{"formula": "Ni3Co", "sg": "P6_3/mmc, hexagonal", "case": "H in an interstitial position", "xc": "r²SCAN", "H binding energy (one added atom) [eV]": -0.19, "relaxation volume Ω_rel of an interstitial hydrogen atom [Å3]": 2.2, "ΔM_tot of the cell on adding one H atom [μB]": -0.39, "net moment loss −ΔM on addition of one H atom [μB]": 0.39}
{"formula": "VCsTeO5", "sg": "P2_1/c, monoclinic", "xc": "HSE", "calculated smallest direct band-gap energy Eg,dir [eV]": 4.61}
{"formula": "Nb2CSe2", "sg": "P-3m1", "xc": "r²SCAN", "magnetic moment per atom [μB/atom]": 0.0}
{"formula": "TcPbO3", "sg": "C2/c, monoclinic", "xc": "r²SCAN", "calculated bandgap energy [eV]": 1.3}
{"formula": "BeS", "sg": "Cc, monoclinic", "case": "(010)-oriented surface", "xc": "r²SCAN", "VBM depth below vacuum [eV]": 6.1}
{"formula": "rutile SnO2", "sg": "P4_2/mnm, tetragonal", "xc": "r2SCAN+rVV10", "calculated bandgap energy [eV]": 1.8, "experiment": "band gap = 3.6 eV (rutile, direct, low temperature)"}
{"formula": "Ge7Si9", "sg": "P1, triclinic", "case": "(01-2)-oriented surface", "xc": "r²SCAN", "remark": "may be polar", "specific surface energy [J m⁻²]": 1.4}
{"formula": "NiLaF6", "sg": "P-1, triclinic", "xc": "r2SCAN+U", "calculated bandgap energy [eV]": 1.3}